- Al5PSb4 in I-4, (100) surface plane, 14.2 Å thick: PBEsol calculated minimum vertical band gap 0.405 eV
- Sn2PbBaO6 in P4/mmm: r2SCAN cell volume per atom 13.9 Å3/atom
- Al4Ag3AuSr2 in P-4m2, Al_Ag^{0} defect (5-fold site), cell size N_atoms = 30: HSE06 DOS within ~0.4 eV of EF 0.377 states/eV per atom
- CrNb in Pm-3m, Va_Nb^{0} defect, cell size N_atoms = 32: r2SCAN average nearest-neighbor outward relaxation at the defect site -0.023 Å, maximum host-atom displacement 0.039 Å
- Zr4Ti3HfO4 in P3m1: PBEsol+U (remark: doubtful: it includes the strain energy of another functional's geometry) ΔH_mix relative to HfZrO (P3m1) and TiZrO (P3m1) 0.854 meV/atom
- Ni7Pd in R-3m: optPBE-vdW net spin moment 0.58 Bohr magnetons per atom
- stillwellite-type BaBAsO5: HSE06 calculated largest gap near EF 5.867 eV, calculated ε(lowest unoccupied) − ε(highest occupied) 5.867 eV
- PdBaSiGe2 in I4mm, (100) surface plane, 4.5 Å thick: r2SCAN vacuum work function 3.53 eV
- TiScLa2O6 in P21/c: HSE06 formation enthalpy -3.55 eV per atom
- rutile tungsten(IV) oxide: vdW-DF-cx DOS within ~0.4 eV of EF 0.314 states/eV per atom
- Cd7ZnS2Se4Te2 in Imm2: Stillinger-Weber (force field) transverse wave speed cT in a polycrystalline solid 2.287 km s⁻¹, θD from elastic constants 250.6 K
- Fe4Mn in R-3m, (0001) surface plane, 8.0 Å thick: HSE06 calculated band gap 0.00 eV
- Al3Cu4Ir3 in P-1: PBEsol DOS within ~0.4 eV of EF 0.482 states/eV per atom
- SiSn in C2, (100) surface plane, slab thickness 8.5 Å, H-passivated: r2SCAN electron affinity χ 3.22 eV
- dizirconium silicide in I4/mcm, Nb_Zr defect, substituted fraction x = 1/16: rVV10 (remark: doubtful: it includes the strain energy of another functional's geometry) substitution energy 0.26 eV
- InSbGeTe4 in R3m: LDA cell volume per atom 28.9 Å3/atom